Simulation summary

bare monoclinic HfO2(-111), C atom (bonded to 3 H and C; 2.2 Å above the adsorbate-free surface's top heavy atom; one of 2 alike) of intact adsorbed GaEt3, coverage 0.76 per nm²; HSE06 ΔSCF on r2SCAN+rVV10 geometries (remark: its lab check passed, but had no case like this); core-level C 1s binding energy (from the vacuum level of the adsorbate-free surface, calibrated to one measured line) 289.27 eV
polar orthorhombic (Pca21) HfO₂ with Al on 6.25% of the cation sites and compensating vacancies on 1.56% of the O sites, (001) film, -3% biaxial strain, Hf₃₀Al₂O₆₃ SQS cell, single domain, axis 1 = long axis, axis 3 ∥ P (fluorite reference); r2SCAN+rVV10; clamped-ion piezoelectric constant e33 0.62 C/m²; internal-strain part of the piezoelectric constant e33 -0.70 C/m²; clamped-ion elastic constant C33 494 GPa
amorphous Si₃N₄ surface with 4.3 NH₂ nm⁻² and 4.3 NH nm⁻², HfCl4 adsorbed on a full inhibitor layer of CF3COOH (bound by CF3COOH + NH2* → C2O2F3* + NH3; 3.4 per nm²), less one molecule per cell,, supercell area of 1.16 nm²; r2SCAN+rVV10 (remark: one patch of a glass that a learned potential made; the slab has a lower form); shortest distance from the molecule's Cl to the surface's H 2.27 Å; shortest distance from the molecule's Hf to the surface's N 2.55 Å; shortest distance from the molecule's Hf to an inhibitor's O 2.42 Å; height of the precursor's Hf above the undisturbed layer's top heavy atom -1.7 Å; net Bader charge of the adsorbed molecule -0.01 e
amorphous silicon oxyfluoride (SiOF) whose F atomic fraction is 7% (represented by Si₃₆F₈O₆₈), one Cl2 molecule, guest in the most stable position of one cell, its centre 2.8 Å from the nearest atom of the empty glass, nearest guest–host pair Cl–O at 2.82 Å; PBE0-D3(BJ) on r2SCAN+rVV10 geometries (remark: not checked against measurements; the glass is a bond-switching model); solution energy (from the free gas, negative if bound) -0.36 eV
isolated neutral Mo–Ag atom pair, lowest electronic state found, positive when Ag carries the partial positive charge; scalar-relativistic r2SCAN; dipole moment (0.3 Å apart) -2.33 D; dipole moment (0.35 Å apart) -6.23 D; dipole moment (0.4 Å apart) -1.81 D; dipole moment (0.45 Å apart) -1.97 D; dipole moment (0.5 Å apart) -3.02 D; dipole moment (0.6 Å apart) -4.18 D
aqueous F⁻ association ([Sn(H₂O)₅]²⁺ + F⁻ = [SnF(H₂O)₃]⁺ + 2 H₂O); ωB97M-V/SMD//B3LYP-D4 with 12 explicit outer waters (remark: this method missed its lab check; the method's mean absolute error on like measurements is 1.8 log units); log10 of the binding constant at 25 °C 4.6; standard Gibbs energy of reaction at 25 °C -26.2 kJ/mol
cubic AlIn₃As₄ [P-43m], H atom occupying an As lattice site (H_As), atomically ordered alloy, each species in equilibrium with its pure elemental phase; rev-vdW-DF2 with HSE06 band edges (remark: not checked against measurements); formation energy with Fermi level in mid gap 2.00 eV; most stable charge with Fermi level in mid gap 0.00 e
polar orthorhombic (Pca21) HfO2 with Ce on 6.25% of the cation sites, (111) film at +2% biaxial strain, one quasi-random Hf30Ce2O64 cell, uniform polarization reversal with the polar and spacer layers swapping roles; HSE06 on r2SCAN+rVV10 geometries (remark: another path to the same state is lower); calculated band gap (at the transition state) 4.1 eV
amorphous SiO₂ surface at a coverage of 4.1 OH per nm², C atom (in C2H8NOSi; bonded to 3 H and N; one of 2 alike) of the adsorbed product of the step O-SiH(NMe2)2* + H2O → O-SiH(NMe2)(OH)* + HNMe2 (earlier: SiH(NMe2)3 binds at O-H and loses NMe2 as HNMe2), adsorbate coverage of 0.69 per nm²; r2SCAN+rVV10 (remark: one small patch, and a learned potential made the glass; the surface is metastable, as it has a lower form; the product may have lower forms); shortest bond length C-H 1.09 Å; longest bond length C-H 1.10 Å; bond length C-N 1.45 Å; height above the adsorbate-free surface's top heavy atom 1.8 Å
beta-Ga2O3 [C2/m], P on O's site, on the 4i site with 3 Ga neighbours at a mean 1.87 Å; r2SCAN with HSE06 band edges + a polaron self-interaction correction (remark: the host's gap may be too narrow; this method missed its lab check); transition level above valence band (+1/0) 3.31 eV; transition level below conduction band (+1/0) 0.89 eV
orthorhombic AlPd₂ [Pnma]; RPBE//rev-vdW-DF2 (remark: counts from a falsely ferromagnetic state of an element); harmonic enthalpy of formation at 298 K -0.805 eV/atom
gas-phase dissociative ionization e⁻ + Si(iBu)F2 → Si(iBu)F + F⁺ + 2 e⁻; PBE0-D3(BJ)//ωB97X-D3(BJ) (remark: not checked against measurements); thermochemical threshold energy at 0 K 22.64 eV
Zn in place of one Co atom in the top plane of the ferromagnetic Co(0001) surface; rev-vdW-DF2 (remark: this method missed its lab check on pure metals); substitution energy (Zn taken from solid Zn, Co returned to ferromagnetic solid Co) -0.57 eV; segregation energy (from the like site 4.0 Å deep, negative if this site is favored) -0.72 eV
amorphous-phase As₂Se₃, reaction As-Se + H2O → As-OH + H-Se of one molecule with one As-Se bond, single 2.52 Å bond picked for low TS energy, attacked As 3-fold coordinated by Se, leaving Se 2-fold coordinated by As, bond angle at that Se 87°; rev-vdW-DF2 on r2SCAN+rVV10 geometries (remark: barely checked against measurements; a learned potential made the glass; probably about 0.2 eV too low, to judge by coupled cluster on molecules; includes a lasting rearrangement of the glass); transition-state energy (relative to the free gas and the empty glass) 0.55 eV
fluorinated ZnO(10-10) in the wurtzite structure, 11.9×10¹⁴ F/cm², top Zn atom (originally bonded to 4 F and 1 O) carrying 2 NH2 (the surface has 2 F fewer), cell area 1.34 nm²; r2SCAN+rVV10 (remark: the surface is metastable, as it has a lower form); Bader charge of the Zn atom 1.28 e; total Bader charge of the ligands -0.97 e; outward displacement of the Zn atom 0.23 Å; length of the Zn atom's shortest bond to the surface 2.05 Å; number of the Zn atom's remaining bonds to the surface 2
180° domain wall on (010) in polar orthorhombic (Pca21) Zr₀.₉₁₁Si₀.₀₈₉O₂, tetragonal distortion pattern reversed across the wall, polar layers aligned, Pbca-like at the wall, single random configuration of 168 sites; r2SCAN+rVV10; lattice constant a (of a single domain) 5.202 Å; lattice constant b (of a single domain) 5.060 Å; lattice constant c (of a single domain) 5.051 Å
clean Pt(111) surface, inhibitor layer of bis(dimethylamino)dimethylsilane (bound by SiMe2(NMe2)2 → SiC6H17N2* + ½ H2), supercell area of 1.67 nm²; rev-vdW-DF2//r2SCAN+rVV10 (remark: r2SCAN+rVV10 missed its lab check on layers' densities and losses; another form might fill its gaps); saturation coverage (until sites run out or further molecules gain over 1.2 eV less than the first) 1.2 molecules per nm²
wz-Al₀.₇₅Sc₀.₂₅N:Ca,Si with 4.17% Ca and 4.17% Si as percentages of all cation sites, cell and ions relaxed to zero stress, one Al₃₂Sc₁₂Si₂Ca₂N₄₈ SQS cell, single ferroelectric domain; r2SCAN+rVV10 (remark: not checked against measurements); piezoelectric constant e33 2.18 C/m²; piezoelectric constant e31 -0.69 C/m²; piezoelectric constant e15 -0.31 C/m²; piezoelectric constant e31,f of a clamped film -1.81 C/m²
monoclinic ZnGaInO₄ [P2/m], vacancy–Al complex (V_O–Al_Zn), cation-ordered model, O sublattice site surrounded by 3 In + 1 Zn at 2.12 Å on average, spin moment 1 μB at charge +2 and 0 μB at charge +1, higher-energy local minimum at charge +1; DD-r2SCAN (remark: one charge is never the lowest (negative U); the pair isn't bound at some charges); transition level above valence band (+2/+1) 3.12 eV; transition level below conduction band (+2/+1) 0.96 eV
gas-phase ion-pair formation e⁻ + As(tBu)Cl2 → As(tBu)Cl⁺ + Cl⁻ + e⁻; ωB97M-V//ωB97X-D3(BJ) (remark: not checked against measurements); thermochemical threshold energy at 0 K 7.57 eV
loss of one H atom from adsorbed H₂O to the surface, forming OH* and H*, on Al-terminated CuAl₂(001) (θ phase); rev-vdW-DF2 (remark: this method missed its lab check); activation barrier from the adsorbed reactant 0.31 eV; energy of the transition state relative to the gas-phase reactant -0.28 eV
the aqueous cleavage of the Si-N bond of Si(NH2)3-N(SiH3)2 (a cluster model of silicon nitride) by HF with H3O⁺, 3 further explicit waters, etchant at 1 mol/L, its parts already together, an alternative to the lowest path found, associative path; ωB97M-V/SMD//B3LYP-D4 (remark: this method missed its lab check; ωB97M-V's Si-N barriers are far below those from measured etch rates); Gibbs energy barrier at 25 °C (largest rise from the reactants or any minimum reached first) 89.4 kJ/mol
C on N's site in free-standing monolayer h-BN; HSE06 hybrid DFT (remark: the conduction band edge is a weakly bound state; such values missed their lab check); transition level below conduction band (+1/0) 6.17 eV; transition level below conduction band (0/-1) 2.60 eV
(111) ISF in fcc Ir₀.₇₅Rh₀.₂₅ solid solution with random site occupancy, neglecting segregation; r2SCAN meta-GGA (remark: rough); expansion normal to the fault 0.00 Å